DFT results

With N12, we obtain for a (11-20) slab of dicobalt nitride (Co2N) (space group No. 162) (9.3 Å film) a calculated bandgap of 0.00 eV. With HSE, we obtain for the (010) surface of Sc2Ge2Te5 (space group Cm) (8.8 Å film) a calculated bandgap of 1.57 eV. With HSE, we obtain for Ta2NbCo9 (space group No. 166) a calculated bandgap of 0.00 eV. With optPBE-vdW, we obtain for RuPd3Si4 (space group No. 6) a calculated bandgap of 0.00 eV. Calculations on the (11-20) surface of CsAcSSe (space group R3m) (8.9 Å film) with TASK (remark: doubtful) yield a calculated bandgap of 4.01 eV. Calculations on a (101) slab of YbCuSb2 (space group No. 129) (11.7 Å film) with HSE yield a calculated bandgap of 0.00 eV. Calculations on Sc5Rh6Ga (space group No. 71) with HSE yield a calculated bandgap of 0.00 eV. With HSE, we obtain for Ca2AgSbS4 (space group No. 10) a calculated bandgap of 1.75 eV.